Simulation summary

## Au1 In1 O4 Zn2 [R3m], temperature: 300, doping: 20
r2SCAN with spin-orbit coupling results
n-type conductivity mass at 300 K and a doping level of 10²⁰ cm⁻³: 0.35 m₀
doping-optimized n-type power factor at 300 K for a 10 fs scattering time: 2.0 μW/(cm K²)
best-axis power factor S²σ at optimal electron doping at 300 K for a relaxation time of 10 fs: 2.0 μW/(cm K²)
transport effective mass of holes for p = 10²⁰ cm⁻³ at 300 K: 0.72 m₀
(S²σ)_max for hole doping (CRTA, τ = 10 fs, T = 300 K): 36.5 μW/(cm K²)
maximum p-type power factor along the best axis at 300 K (τ = 10 fs): 54.7 μW/(cm K²)